## Tl₂AuTaTe₄ in #121
HSE results
theoretical band-gap energy: 0.77 eV

## KAlSiO4 in I-4
HSE results
theoretical band-gap energy: 6.44 eV

## Fe2RhPd in I4/mmm
r²SCAN results
theoretical band-gap energy: 0.00 eV

## KBF4 in R3m
PBE0 results
theoretical band-gap energy: 10.79 eV